First-principles data

[r2SCAN] Ta3B4 (Immm), (114) surface: surface energy = 3.07 J/m2